[r2SCAN] La-Cu-Au-Sn compound La₂CuAu₃Sn₄ [P-4m2], +0.8% biaxial strain in the (110) plane: density of states within about 0.2 eV of the Fermi level = 0.373 states/eV per atom, energy relative to the unstrained cell = 1.139 meV/atom, mean in-plane stress, positive in tension = 1.022 GPa
[HSE06] Ag-Al compound Ag₅Al₂ [I4/mmm], at 7.5 GPa: density of states within about 0.2 eV of the Fermi level = 0.199 states/eV per atom
[PBEsol] Ni4AuAl3 [P4/mmm]: density of states within about 0.2 eV of the Fermi level = 0.553 states/eV per atom
[SCAN] Mn-Al compound MnAl₂ [P4/mmm]: density of states within about 0.2 eV of the Fermi level = 0.421 states/eV per atom, mean Fermi velocity = 5.382 10⁵ m/s, spin polarisation near the Fermi level = -15.37 %, largest spin moment on one atom = 2.181 μB
[r2SCAN] Ru-Pd-Ni compound Ru₄Pd₄Ni [I4/mmm], +3% uniaxial strain along [001]: density of states within about 0.2 eV of the Fermi level = 1.463 states/eV per atom, energy relative to the unstrained cell = 9.073 meV/atom, uniaxial stress, positive in tension = 7.133 GPa
[LDA] Co-Al compound Co₂Al₃ [P6₃/mmc], at 6 GPa: density of states within about 0.2 eV of the Fermi level = 0.750 states/eV per atom
[PBEsol] Zr4Pt2NiPd [Pm], +0.8% biaxial strain in the (001) plane: density of states within about 0.2 eV of the Fermi level = 0.784 states/eV per atom, energy relative to the unstrained cell = 1.113 meV/atom, mean in-plane stress, positive in tension = 1.242 GPa
[PBEsol] Mg-Pt-Zn compound Mg₃Pt₃Zn₂ [Immm], +0.5% biaxial strain in the (001) plane: density of states within about 0.2 eV of the Fermi level = 0.258 states/eV per atom, energy relative to the unstrained cell = 0.365 meV/atom, mean in-plane stress, positive in tension = 0.755 GPa
[rev-vdW-DF2] Cu-Pt-Ni compound Cu₅PtNi₂ [I4/mmm]: density of states within about 0.2 eV of the Fermi level = 0.792 states/eV per atom
[PBEsol] Lu-Co-Pb compound LuCoPb [P6₃/mmc]: density of states within about 0.2 eV of the Fermi level = 0.637 states/eV per atom
[LDA] Ti-Rh-Cu-Al compound Ti₃Rh₂Cu₂Al [Pmm2]: density of states within about 0.2 eV of the Fermi level = 0.912 states/eV per atom
[r2SCAN] Ta-Rh compound Ta₃Rh₅ [Cmmm], +2.4% biaxial strain in the (010) plane, other dimensions held: density of states within about 0.2 eV of the Fermi level = 0.724 states/eV per atom, mean in-plane stress, positive in tension = 12.73 GPa
[TM] Mn2P [P63/mmc]: density of states within about 0.2 eV of the Fermi level = 0.834 states/eV per atom
[r2SCAN+rVV10] Ta-Pt compound TaPt₅ [C2/m]: density of states within about 0.2 eV of the Fermi level = 0.612 states/eV per atom
[optPBE-vdW] γ-Nb₄N₃, +0.75% uniaxial strain along [110]: density of states within about 0.2 eV of the Fermi level = 0.405 states/eV per atom
[optPBE-vdW] Mn2Al [I4/mmm]: density of states within about 0.2 eV of the Fermi level = 0.961 states/eV per atom, mean Fermi velocity = 2.074 10⁵ m/s, shear modulus (Hill average) = 124.6 GPa, Young's modulus (Hill average) = 310.3 GPa, elastic constant C11 = 346.7 GPa, elastic constant C12 = 113.3 GPa
[LDA] AgInSb (silver indium antimonide) [I4mm]: density of states within about 0.2 eV of the Fermi level = 0.471 states/eV per atom, mean Fermi velocity = 7.981 10⁵ m/s
[PBEsol+D3(BJ)] Sb₂Ga₂SSe₅ [P-3m1], +1% uniaxial strain along [11-20]: density of states within about 0.2 eV of the Fermi level = 0.180 states/eV per atom
[HSE06] V-Ir compound VIr [P4/mmm], on the lattice of VCu: density of states within about 0.2 eV of the Fermi level = 0.905 states/eV per atom, mean Fermi velocity = 5.937 10⁵ m/s, shear modulus (Hill average) = 90.59 GPa, Young's modulus (Hill average) = 254.5 GPa, elastic constant C11 = 1039 GPa, elastic constant C12 = 243.7 GPa
[r2SCAN] Re-Ru-Fe-Al compound ReRuFeAl [F-43m]: density of states within about 0.2 eV of the Fermi level = 0.622 states/eV per atom, mean Fermi velocity = 2.988 10⁵ m/s, spin polarisation near the Fermi level = -16.92 %, largest spin moment on one atom = 2.442 μB
[HSE06] Mg-Ga compound MgGa₃ [Pm-3m]: density of states within about 0.2 eV of the Fermi level = 0.308 states/eV per atom
[PBEsol] Y₃GeN [Pm-3m]: density of states within about 0.2 eV of the Fermi level = 0.552 states/eV per atom
[r2SCAN] Ti₂Pd₃NiGe₃ (titanium palladium nickel germanide) [Amm2], -0.75% biaxial strain in the (001) plane: density of states within about 0.2 eV of the Fermi level = 0.855 states/eV per atom, energy relative to the unstrained cell = 1.379 meV/atom, mean in-plane stress, positive in tension = -1.789 GPa
[r2SCAN] Sr-Ru-Cu-Zn compound Sr₂RuCuZn₆ [C2/m], +2% biaxial strain in the (001) plane: density of states within about 0.2 eV of the Fermi level = 0.396 states/eV per atom, energy relative to the unstrained cell = 3.575 meV/atom, mean in-plane stress, positive in tension = 1.308 GPa